Calculated properties

## Al4InAs4Sb (space group Imm2, no. 44)
DFT (r2SCAN) results
hole mass (harmonic mean over directions): 0.241 m_e

## Cd2Ag2Ba3As4 (space group P-3m1, no. 164)
MVS results
hole mass (harmonic mean over directions): 0.195 m_e

## Al2GaScN4 (space group Pmm2, no. 25)
DFT (LDA) results
remark: doubtful
hole mass (harmonic mean over directions): 0.900 m_e

## Zr3S2Se4 (space group P3m1)
optB88-vdW results
hole mass (harmonic mean over directions): 0.265 m_e